Computed values

monoclinic C₁₀H₂₀CuN₂O₆ [P2₁/c, No. 14]
functional: r²SCAN+rVV10
NN H–O separation: 0.99 Å
NN N–H separation: 1.02 Å
NN H–C separation: 1.09 Å
NN C–O separation: 1.25 Å
NN N–Cu separation: 1.97 Å

cubic Rb₇NaGe₈ [Pa3̄, No. 205]
functional: DFT-r2SCAN
shortest Ge–Ge bond length: 2.53 Å
NN Na–Ge separation: 2.98 Å
NN Rb–Ge separation: 3.54 Å

cubic Cs₂CaPuCl₆ [Fm3̄m, No. 225]
functional: r²SCAN+rVV10
NN Ca–Cl separation: 2.68 Å
NN Pu–Cl separation: 2.80 Å
NN Cs–Cl separation: 3.87 Å

orthorhombic Sr₃In₂Ge [Cmcm, No. 63]
functional: DFT-r2SCAN
NN In–Ge separation: 2.84 Å
NN Sr–Ge separation: 3.32 Å
NN Sr–In separation: 3.40 Å

tetragonal K₄Ni₃F₁₀ [I4/mmm, No. 139]
functional: r²SCAN+U
NN Ni–F separation: 1.99 Å
NN K–F separation: 2.62 Å

Fe2Rh5Ir [I4/mmm]
functional: DFT-r2SCAN
NN Fe–Ir separation: 2.67 Å
NN Fe–Rh separation: 2.67 Å
shortest Rh–Rh bond length: 2.67 Å

triclinic TeI₄ [P1̄, No. 2]
functional: r²SCAN+rVV10
NN Te–I separation: 2.76 Å

tetragonal ThRhSiH [P4/nmm, No. 129]
functional: DFT-r2SCAN
NN Rh–Si separation: 2.42 Å
NN Th–H separation: 2.42 Å

hexagonal SrScGa₄ [P6/mmm, No. 191]
functional: DFT-r2SCAN
shortest Ga–Ga bond length: 2.42 Å
NN Sc–Ga separation: 3.04 Å
NN Sr–Ga separation: 3.46 Å

monoclinic Y₆PtSe₃S₂ [C2/m, No. 12]
functional: DFT-r2SCAN
NN Y–Pt separation: 2.76 Å
NN Y–S separation: 2.76 Å
NN Y–Se separation: 2.88 Å

orthorhombic HfCoZn [Cmcm, No. 63]
functional: DFT-r2SCAN
NN Co–Zn separation: 2.51 Å
NN Hf–Co separation: 2.64 Å

ZnNb2Se4 [C2/m]
functional: DFT-r2SCAN
NN Zn–Se separation: 2.56 Å
NN Nb–Se separation: 2.58 Å

Sr2Pd3Zn2 [C2/m]
functional: DFT-r2SCAN
NN Pd–Zn separation: 2.57 Å
NN Sr–Zn separation: 3.08 Å

monoclinic Sc₃Au₄Si₂ [C2/m, No. 12]
functional: DFT-r2SCAN
NN Au–Si separation: 2.43 Å
NN Sc–Au separation: 2.86 Å
NN Sc–Si separation: 2.88 Å

CaMnRhP2 [I-4m2]
functional: DFT-r2SCAN
shortest P–P bond length: 2.32 Å
NN Mn–P separation: 2.40 Å
NN Rh–P separation: 2.40 Å
NN Ca–P separation: 3.05 Å

orthorhombic La₂ThSe₅ [Pnma, No. 62]
functional: r²SCAN+rVV10
NN Th–Se separation: 2.86 Å
NN La–Se separation: 3.06 Å

monoclinic Li₂SeO₄·H₂O [P2₁, No. 4]
functional: DFT-r2SCAN
NN H–O separation: 0.97 Å
NN Se–O separation: 1.63 Å
NN Li–O separation: 1.91 Å

tetragonal LaScRh [P4/nmm, No. 129]
functional: DFT-r2SCAN
NN La–Rh separation: 2.60 Å
NN Sc–Rh separation: 2.76 Å

rhombohedral In₆MoO₁₂ [R3̄, No. 148]
functional: DFT-r2SCAN
NN Mo–O separation: 1.92 Å
NN In–O separation: 2.07 Å

monoclinic BiXeF₇ [P2₁/c, No. 14]
functional: r²SCAN+rVV10
NN Xe–F separation: 1.93 Å
NN Bi–F separation: 1.98 Å

orthorhombic Ca₆MgPd₂ [Immm, No. 71]
functional: DFT-r2SCAN
NN Ca–Pd separation: 2.87 Å
NN Mg–Pd separation: 2.89 Å
shortest Pd–Pd bond length: 2.89 Å
NN Ca–Mg separation: 3.38 Å

hexagonal RaSb [P6̄2m, No. 189]
functional: r²SCAN+rVV10
shortest Sb–Sb bond length: 2.86 Å
NN Ra–Sb separation: 3.60 Å

tetragonal Co₃Pt [P4/mmm, No. 123]
functional: DFT-r2SCAN
shortest Co–Co bond length: 2.45 Å
shortest Pt–Pt bond length: 2.64 Å

cubic (NH₄)₂PdBr₆ [Fm3̄m, No. 225]
functional: r²SCAN+rVV10
NN N–H separation: 1.03 Å
NN Pd–Br separation: 2.48 Å